Calculations on LaPdSb3 [Pbcm] with r2SCAN+rVV10 yield an orbital-resolved DOS at E<sub>F</sub> for La 5d (eV⁻¹ per La atom) of 0.15, an orbital-resolved DOS at E<sub>F</sub> for La 4f (eV⁻¹ per La atom) of 0.060, an orbital-resolved DOS at E<sub>F</sub> for Pd 4d (eV⁻¹ per Pd atom) of 0.14, an orbital-resolved DOS at E<sub>F</sub> for Sb 5s (eV⁻¹ per Sb atom) of 0.030 and an orbital-resolved DOS at E<sub>F</sub> for Sb 5p (eV⁻¹ per Sb atom) of 0.23.

Calculations on K<sub>5</sub>PuO<sub>6</sub> [C2/m, #12] with r2SCAN yield an energy above the ground-state hull of 0.0 meV/atom, an E<sub>coh</sub> per atom of 4.16 eV/atom, a crystal density of 4.16 g/cc and a formation enthalpy with spin-orbit coupling of -2.167 eV/atom.

With r2SCAN, we obtain for Bi<sub>2</sub>MgInO<sub>6</sub> [R3, #146] a m<sub>e</sub>* of 1.80 m_e.

Calculations on ZrTi<sub>2</sub> [Cmcm, #63] with r2SCAN yield an electric field gradient V<sub>zz</sub> at Zr of 3.89 ×10²¹ V/m², a Zr-site field-gradient asymmetry parameter of 0.62, a Zr NQCC (absolute value) of 16.5 MHz and a frequency of the uppermost Zr NQR line of 4.66 MHz.

With HSE06, we obtain for RhPd<sub>4</sub>Ag [Fddd, #70] a calculated band gap of 0.00 eV.

With r2SCAN, we obtain for CaPdIn2 [Cmcm] an elastic modulus c<sub>44</sub> of 31.5 GPa, an elastic modulus c<sub>55</sub> of 52.7 GPa and an elastic modulus c<sub>66</sub> of 24.8 GPa.

Calculations on CuCrTe<sub>4</sub> [P2/m, #10] with r2SCAN+rVV10 yield an elastic modulus c<sub>11</sub> of 62.9 GPa, an elastic modulus c<sub>12</sub> of 23.6 GPa, an elastic modulus c<sub>13</sub> of 15.1 GPa, an elastic modulus c<sub>22</sub> of 109 GPa, an elastic modulus c<sub>23</sub> of 22.1 GPa and an elastic modulus c<sub>33</sub> of 60.3 GPa.

With r2SCAN, we obtain for Ta<sub>2</sub>Ir<sub>2</sub>InSb [I-42d, #122] a mean atomic volume of 19.8 Å³/atom.

Calculations on Li<sub>4</sub>CeY<sub>3</sub>Se<sub>8</sub> [R-3m, #166] with r2SCAN yield a formation energy of -1.95 eV/atom.

With r2SCAN, we obtain for Y<sub>6</sub>GeC<sub>2</sub>Se<sub>3</sub> [C2/m, #12] a bulk modulus B of 88 GPa.

With r2SCAN, we obtain for hexagonal La(OH)<sub>3</sub> [P6<sub>3</sub>/m, #176] an average partial charge on lanthanum by Bader partitioning of 2.26 e, an average partial charge on oxygen by Bader partitioning of -1.30 e and an average partial charge on hydrogen by Bader partitioning of 0.54 e.

With r2SCAN, we obtain for HfZrZn<sub>2</sub>Ga [Amm2, #38] a number of 4s electrons per gallium atom in filled states of 1.2, an E<sub>F</sub>-referenced center of mass of the occupied Ga 4s partial DOS of -6.72 eV, a number of 4p electrons per gallium atom in filled states of 2.6 and an E<sub>F</sub>-referenced center of mass of the occupied Ga 4p partial DOS of -2.71 eV.